Simulation summary

When the recoil ejection of SiHO from the surface of H-terminated Si0.5Ge0.5(100)-(2×1), one H per dimer atom, with added O at 1.6 nm⁻² (one trajectory at a recoil energy of 10.34 eV, collective outward-normal kick to SiHO including bridging ligands, 2 Si-Ge and 1 O-Si surface bonds, Si 1.36 Å below the highest atom, 1.22 nm² cell, 0 K) is calculated with r²SCAN molecular dynamics, the greatest force pulling the SiHO back is 5.52 eV/Å, the rise of the SiHO at the greatest force is 0.780 Å, the angle of its flight from the normal (as the SiHO comes clear) is 33 degrees, the kinetic energy of its lateral motion (as the SiHO comes clear) is 0.42 eV, the kinetic energy of its rotation and vibration (as the SiHO comes clear) is 0.63 eV and the kinetic energy of the slab (as the SiHO comes clear) is 0.87 eV.